Calculated properties

At the SevenNet-0+D3(BJ) (machine-learned potential) level, As$_4$O$_2$SeS$_3$ in Cm (remark: doubtful: the cell and its end members may not have kept one structure) shows an energy of mixing from As2OS2 and As2OSe2 in the C2/m structure of 2.744 meV/atom.